Simulation summary

Crystal & System & Functional & Remark & Result \\
\hline
gaseous SeMe(NHtBu) & name: (tert-butylamido)(methyl)selenium & binary-encounter-Bethe (BEB) theory on Hartree-Fock orbitals with an ωB97M-V threshold & this method missed its lab check & maximum total electron-impact ionization cross section 19.9 Å² \\
gaseous MnMe(CO)3 & name: tricarbonyl(methyl)manganese & binary-encounter-Bethe (BEB) theory on G0W0 levels//ωB97X-D3(BJ) & not checked against measurements; a ground state's spin is unsure & maximum total electron-impact ionization cross section 16.5 Å²; electron energy at the peak of the ionisation cross section 90 eV \\
gaseous GaCl2(NSi2H6) & name: dichloro(disilylamido)gallium & binary-encounter-Bethe (BEB) theory on Hartree-Fock orbitals with an ωB97M-V threshold & this method missed its lab check & maximum total electron-impact ionization cross section 17.8 Å² \\
gaseous AlH2(NHMe) & name: dihydrido(methylamido)aluminium & binary-encounter-Bethe (BEB) theory on G0W0 levels//ωB97X-D3(BJ) & this method missed its lab check & maximum total electron-impact ionization cross section 9.63 Å² \\